Computed values

r²SCAN run on BaAgSeF in P4/nmm finished: number of electrons in occupied 4d states per Ag atom = 9.9, occupied Ag 4d band centre relative to the VBM = -3.54 eV, number of electrons in occupied 5p states per Ba atom = 6.0, occupied Ba 5p band centre relative to the VBM = -12.46 eV, number of electrons in occupied 4p states per Se atom = 5.1, occupied Se 4p band centre relative to the VBM = -2.16 eV
r²SCAN run on rhombohedral Ce2Ni3Os in R-3m, No. 166 finished: number of electrons in occupied 5d states per Ce atom = 2.7, Ce 5d-band center vs. E_F (occupied states) = -2.85 eV, number of electrons in occupied 4f states per Ce atom = 1.1, Ce 4f-band center vs. E_F (occupied states) = -1.16 eV, number of electrons in occupied 3d states per Ni atom = 8.8, Ni 3d-band center vs. E_F (occupied states) = -2.13 eV
r²SCAN run on orthorhombic Rh2SnAs in Pmn21, No. 31 finished: number of electrons in occupied 4d states per Rh atom = 8.4, Rh 4d-band center vs. E_F (occupied states) = -2.79 eV, number of electrons in occupied 5s states per Sn atom = 1.4, Sn 5s-band center vs. E_F (occupied states) = -7.95 eV, number of electrons in occupied 5p states per Sn atom = 2.5, Sn 5p-band center vs. E_F (occupied states) = -3.64 eV
r²SCAN run on monoclinic Y4SnSeS2 in P2/m, No. 10 finished: number of electrons in occupied 4d states per Y atom = 2.1, number of electrons in occupied 5s states per Sn atom = 1.3, Sn 5s-band center vs. E_F (occupied states) = -7.58 eV, number of electrons in occupied 5p states per Sn atom = 3.2, Sn 5p-band center vs. E_F (occupied states) = -1.86 eV, number of electrons in occupied 4p states per Se atom = 4.6